Simulation summary

CCSD(T)//ωB97X-D3(BJ) run on gaseous NbF2Cl3, name: trichlorodifluoroniobium (remark: not checked against measurements) finished: vertical ionization energy = 12.35 eV, adiabatic ionization energy = 10.74 eV, vertical electron affinity = 1.98 eV, adiabatic electron affinity = 3.08 eV, anion vertical detachment energy = 3.47 eV